DFT results

Formula, System, Functional, Remark, Result
amorphous Nb2O5, "Ag on Nb's site, mean over sites", HSE06 hybrid DFT, this method failed its lab check; a learned potential made the glass; only 3 of 6 sites gave a value, U_eff (q = -3) 0.46 eV
amorphous GeO2, "interstitial Cu, mean over sites", HSE06 hybrid DFT, this method failed its lab check; a learned potential made the glass, U_eff (q = +1) 2.98 eV; U_eff (q = 0) -0.57 eV
a-Al3NO3, "H_i, average over sites", HSE06 hybrid DFT, this method failed its lab check in oxides; a learned potential made the glass; only 3 of 6 sites gave a value, U_eff (q = 0) -2.95 eV
amorphous HfAl2O5, "Si on Al's site, mean over sites", HSE06 hybrid DFT, this method failed its lab check; a learned potential made the glass; only 3 of 6 sites gave a value, U_eff (q = 0) -1.05 eV
a-SiO2, "Se_Si, average over sites", HSE06 hybrid DFT, this method failed its lab check; a learned potential made the glass; HSE06 spreads holes too much in silica, U_eff (q = +1) 0.51 eV; U_eff (q = 0) 4.38 eV
a-Y2O3, "Sn_Y, average over sites", HSE06 hybrid DFT, this method failed its lab check; a learned potential made the glass, U_eff (q = 0) -1.07 eV
a-Si2N2O, "O_i, average over sites", HSE06 hybrid DFT, this method failed its lab check in oxides; a learned potential made the glass; only 1 of 6 sites gave a value, U_eff (q = 0) 2.38 eV
amorphous MgAl2O4, "Te on Al's site, mean over sites", HSE06 hybrid DFT, this method failed its lab check; a learned potential made the glass, U_eff (q = +2) -0.58 eV; U_eff (q = +1) 3.04 eV